## Ta(NH2)(HI)I4* dissociation into Ta(NH2)I4* + HI* on the nitrogen-terminated (10-11) surface of ε-TaN
rev-vdW-DF2 results
remark: further bonds break past the saddle
Ta-I distance in the transition state (breaking bond): 2.89 Å
magnitude of the transition state's imaginary frequency (rigid slab): 30 cm-1
net Bader charge on the adsorbate in the transition state: -0.97 e
zero-point correction to the forward barrier: -0.02 eV